Simulation summary

compound & symmetry & theory & result \\
\hline
Y3TiN & Pm-3m & r²SCAN & spin polarization P close to the Fermi level 11.57 %; polycrystalline shear modulus in the Voigt-Reuss-Hill approximation 43.42 GPa; VRH Young's modulus 52.27 GPa; C11 59.76 GPa; C12 -15.33 GPa; C44 47.85 GPa \\
Ba2NiP2 & I4/mmm & r²SCAN & spin polarization P close to the Fermi level -67.22 %; highest spin magnetic moment among all atomic sites 1.008 μ_B \\